Computed values

r²SCAN+rVV10 predicts that the (11-20) surface of CsInVCl6 [P312] (13.0 Å film) (remark: not the ground state) has a VBM depth below vacuum of 4.89 eV.